Simulation summary

1. MoO2Cl2/GaN(10-10) with Ga–F capping on every top Ga and N–H capping on every top N, molecular adsorption, coverage 1.01 nm⁻²: r2SCAN+rVV10 (remark: at best metastable, as a reacted form is lower in r2SCAN+rVV10) sum of the net atomic Bader charges over the adsorbate 0.03 e, vacuum-level change caused by the adsorbate 0.73 eV